Simulation summary

In3PAs2 (space group P3m1) by PBE -> length of lattice vector a 4.321 Å, c-axis length 10.59 Å, mass per unit volume 5.091 g cm⁻³, average nearest-neighbour interatomic distance 2.629 Å, shortest As–X distance (X in the first shell) 2.660 Å, distance from arsenic to the furthest atom in its first coordination sphere 2.678 Å
Ti2PdAu (space group Pmm2) by PBEsol -> length of lattice vector a 2.760 Å, unit cell dimension b 4.618 Å, c-axis length 4.901 Å, mass per unit volume 10.61 g cm⁻³, average nearest-neighbour interatomic distance 2.757 Å, shortest Pd–X distance (X in the first shell) 2.757 Å